First-principles data

Cu in Fm3̄m, +2.4% uniaxial strain along [111], other dimensions held by revTPSS => calculated band gap 0.00 eV; vs experiment: unstrained Cu (Fm-3m): band gap = 0 eV (a metal, no gap)
NbMg₁₄Ca in P6̄m2, +0.8% biaxial strain in the (0001) plane by r2SCAN+D3(BJ) => calculated band gap 0.00 eV